Computed values

r2SCAN+rVV10 predicts that BaGeF₆(112̄0) grown on Ge₂Sb₂Te₅(0001) has a work of separation of 0.21 J m-2, a shortest distance across the interface of 3.03 angstrom and a dipole potential step across the interface of 0.04 eV.

r2SCAN+rVV10 predicts that Pm-3m Ca3PN(110) on F-43m AlAs(110) has a work of separation of 0.93 J m-2, a shortest distance across the interface of 1.80 angstrom and a dipole potential step across the interface of -2.27 eV.

r2SCAN with hybrid band edges gives Y₀.₆Be₀.₄O₁.₁₁N₀.₁₂ in contact with 4H-SiC (remark: a learned potential made the glass; this method failed a lab check: barrier for electrons) a conduction band offset (Y₀.₆Be₀.₄O₁.₁₁N₀.₁₂ relative to 4H-SiC) of 0.402 eV.

r²SCAN gives PbSc on amorphous HfSiO4 (remark: a learned potential made the glass; this method failed a lab check: effective work function on HfO₂) an effective work function of 3.799 eV.